Simulation summary

With GGA-PBEsol, we obtain for polar orthorhombic (Pca21) ZrO2 with Ga on 6.25% of the cation sites and Nb on 6.25% of the cation sites (stress-free, one quasi-random Zr28Ga2Nb2O64 cell, single domain, axis 1 the long one and 3 along the polarization as counted from fluorite) (remark: not checked against measurements) an elastic stiffness coefficient c11 (Voigt notation) of 317 GPa, an elastic stiffness coefficient c22 (Voigt notation) of 358 GPa, an elastic stiffness coefficient c33 (Voigt notation) of 363 GPa, an elastic stiffness coefficient c23 (Voigt notation) of 122 GPa, an elastic stiffness coefficient c13 (Voigt notation) of 96 GPa and an elastic stiffness coefficient c12 (Voigt notation) of 121 GPa.
Calculations on wurtzite GaN doped with 4.17% Er on the cation sites (stress-free, one quasi-random Ga46Er2N48 cell, single domain) with r²SCAN+rVV10 (remark: not checked against measurements) yield an elastic stiffness coefficient c11 (Voigt notation) of 344 GPa, an elastic stiffness coefficient c12 (Voigt notation) of 135 GPa, an elastic stiffness coefficient c13 (Voigt notation) of 105 GPa, an elastic stiffness coefficient c33 (Voigt notation) of 370 GPa and an elastic stiffness coefficient c44 (Voigt notation) of 91 GPa.
Calculations on wurtzite Al0.75Sc0.25N co-doped with 4.17% C and 4.17% O on the anion sublattice (stress-free, one quasi-random Al36Sc12C2N44O2 cell, single domain) with r²SCAN+rVV10 (remark: not checked against measurements) yield an elastic stiffness coefficient c11 (Voigt notation) of 331 GPa, an elastic stiffness coefficient c12 (Voigt notation) of 156 GPa, an elastic stiffness coefficient c13 (Voigt notation) of 126 GPa, an elastic stiffness coefficient c33 (Voigt notation) of 236 GPa and an elastic stiffness coefficient c44 (Voigt notation) of 110 GPa.
With HSE, we obtain for polar orthorhombic (Pca21) ZrO2 with Y on 18.8% of the cation sites and compensating vacancies on 4.69% of the O sites (stress-free, one quasi-random Zr26Y6O61 cell, single domain, axis 1 the long one and 3 along the polarization as counted from fluorite) (remark: not checked against measurements; the polar phase is strongly distorted; a more distorted form of the stress-free polar phase is lower) an elastic stiffness coefficient c11 (Voigt notation) of 299 GPa, an elastic stiffness coefficient c22 (Voigt notation) of 378 GPa, an elastic stiffness coefficient c33 (Voigt notation) of 383 GPa, an elastic stiffness coefficient c23 (Voigt notation) of 126 GPa, an elastic stiffness coefficient c13 (Voigt notation) of 90 GPa and an elastic stiffness coefficient c12 (Voigt notation) of 116 GPa.
With GGA-PBEsol, we obtain for wz-Al0.67Sc0.33N alloyed with P at an anion fraction of 4.17% (stress-free, one quasi-random Al32Sc16P2N46 cell, single domain) (remark: not checked against measurements) an elastic stiffness coefficient c11 (Voigt notation) of 284 GPa, an elastic stiffness coefficient c12 (Voigt notation) of 145 GPa, an elastic stiffness coefficient c13 (Voigt notation) of 119 GPa, an elastic stiffness coefficient c33 (Voigt notation) of 211 GPa and an elastic stiffness coefficient c44 (Voigt notation) of 88 GPa.
With GGA-PBEsol, we obtain for wurtzite BeO doped with 16.7% Zn on the cation sites (stress-free, one quasi-random Be40Zn8O48 cell, single domain) (remark: not checked against measurements) an elastic stiffness coefficient c11 (Voigt notation) of 365 GPa, an elastic stiffness coefficient c12 (Voigt notation) of 129 GPa, an elastic stiffness coefficient c13 (Voigt notation) of 104 GPa, an elastic stiffness coefficient c33 (Voigt notation) of 394 GPa and an elastic stiffness coefficient c44 (Voigt notation) of 106 GPa.
Calculations on wurtzite Al0.75Sc0.25N with Lu on 8.33% of the cation sites (stress-free, one quasi-random Al32Sc12Lu4N48 cell, single domain) with GGA-PBEsol (remark: not checked against measurements) yield an elastic stiffness coefficient c11 (Voigt notation) of 286 GPa, an elastic stiffness coefficient c12 (Voigt notation) of 146 GPa, an elastic stiffness coefficient c13 (Voigt notation) of 129 GPa, an elastic stiffness coefficient c33 (Voigt notation) of 199 GPa and an elastic stiffness coefficient c44 (Voigt notation) of 94 GPa.
Calculations on Pca2₁ ZrO2 with 6.25% La on cation sites and compensating vacancies on 1.56% of O sites, dopants filling adjacent cation planes perpendicular to the b axis in turn (stress-free, Zr30La2O63 cell, single domain, axis 1 the long one and 3 along the polarization as counted from fluorite) with DFT-LDA (remark: not checked against measurements) yield an elastic stiffness coefficient c11 (Voigt notation) of 365 GPa, an elastic stiffness coefficient c22 (Voigt notation) of 370 GPa, an elastic stiffness coefficient c33 (Voigt notation) of 358 GPa, an elastic stiffness coefficient c23 (Voigt notation) of 135 GPa, an elastic stiffness coefficient c13 (Voigt notation) of 121 GPa and an elastic stiffness coefficient c12 (Voigt notation) of 154 GPa.